TiNbMoGa (P4mm), Pb substituting for Ga, 1 in 8 | DFT (PBEsol) | substitution energy E_sub: 1.59 eV
Nb2RuSi2 (C2/m), V_Si^{0} center, 30-atom cell, from the pure elements | hybrid DFT (HSE06) (remark: doubtful: it includes the strain energy of another functional's geometry) | energy of formation: 4.20 eV